DFT results

harmonic transition-state theory on optB88-vdW//rev-vdW-DF2 gives RhCl(PF3)2* → Rh(PF3)2* + Cl* on Rh(111) precovered with 6.4 CH3/nm² (slab cell with a surface area of 1.57 nm²) (remark: the same calculation in rev-vdW-DF2 missed its lab check on clean surfaces' barriers; the saddle has no imaginary mode on a rigid slab; may be too fast, as any rise to the separated fragments isn't counted) a lg(k_fwd/s⁻¹) at 200 °C of 9.4, a lg(k_fwd/s⁻¹) at 300 °C of 10.0, a lg(k_fwd/s⁻¹) at 400 °C of 10.4 and a log10(sr) at 300 °C, with sr the reactive sticking coefficient without blocking by the layer of 0.0.
ωB97M-V/SMD//B3LYP-D4 with no outer waters predicts that the aqueous-phase ligand substitution [BiF(H2O)7]²⁺ + F⁻ → [BiF2(H2O)5]⁺ + 2 H2O (remark: this method missed its lab check; the method's mean absolute error on like measurements is 8.1 log units) has a log stability constant (log₁₀ K) at 25 °C of 19.6 and a ΔG°_rxn(25 °C) of -112.0 kJ mol⁻¹.
rev-vdW-DF2 gives Mo(C6H6)(CO)2(ads) → Mo(CO)2(ads) + C6H6(ads) on Mo(110) (remark: this method missed its lab check; a much lower path may exist; DFT didn't follow the whole path) an Ea from the adsorbed reactant of 2.27 eV.
transition-state theory on r2SCAN+rVV10 gives the reaction aniline → NHPh* + H* (by N-H scission, with further changes of bonds) on bare C54-TiSi2(001) (1.57 nm² cell, gas at 10 Pa) (remark: this method missed its lab check on sticking probabilities; other bonds change too; the slab has a lower form) a log10 kr (reverse reaction, kr in s⁻¹) at 250 °C of 3.6 and a log10 of the probability of reaction per gas-surface collision at 250 °C of 0.0.